Computed values

With rev-vdW-DF2, we obtain for an ordered monolayer of the phosphonic acid C6H7O3P (R-PO(OH)2 → RPO3H* + H*, R = phenyl, H* on a surface anion) on bare tetragonal SrTiO3(001), SrO-ended (remark: not checked against measurements; a small difference, which magnifies errors; at one density or more, protons moved, so the layer isn't quite the equation's product; at one density or more, includes a rearrangement of the surface) an energy change per molecule added on taking the packing density from 2.20 to 3.30 per nm² (negative if energy is released) of -2.2 eV.

Calculations on an ordered monolayer of the carboxylic acid C7HF5O2 (R-COOH → RCOO* + H*, R = pentafluorophenyl, H* on a surface anion) on pristine (0001) face of the α polymorph of Al₂O₃ with BEEF-vdW on rev-vdW-DF2 geometries (remark: not checked against measurements; a small difference, which magnifies errors; at one density or more, a surface atom has sunk, which raises the work function, and another form may be as low) yield an energy change per molecule added on taking the packing density from 2.04 to 2.56 per nm² (negative if energy is released) of -1.3 eV.

With r²SCAN+rVV10 on rev-vdW-DF2 geometries, we obtain for an ordered monolayer of the alcohol C18H38O (R-OH → RO* + H*, R = octadecyl, H* on a surface anion) on bare rutile SnO2(110) (remark: not checked against measurements; sensitive to the slab's thickness; a small difference, which magnifies errors) an energy change per molecule added on taking the packing density from 2.33 to 3.11 per nm² (negative if energy is released) of -2.9 eV.

Calculations on an ordered monolayer of the phosphonic acid C10H6F17O3P (R-PO(OH)2 → RPO3H* + ½ H2, R = 1H,1H,2H,2H-perfluorodecyl) on bare Pd(111) with optB88-vdW on rev-vdW-DF2 geometries (remark: not checked against measurements; r2SCAN+rVV10's magnetism here may be an artefact; a small difference, which magnifies errors; at one density or more, without spin, though the layer may be magnetic) yield an energy change per molecule added on taking the packing density from 2.54 to 3.05 per nm² (negative if energy is released) of -3.0 eV.